With r²SCAN, we obtain for BiP4O12 [C2/c] a mean on-site interatomic force constant (IFC) for Bi of 179 N/m, a mean on-site interatomic force constant (IFC) for P of 905 N/m and a mean on-site interatomic force constant (IFC) for O of 358 N/m.